First-principles data

Compound, Method, ion-clamped dielectric constant
chalcopyrite CaGeN2, r2SCAN meta-GGA, 5.20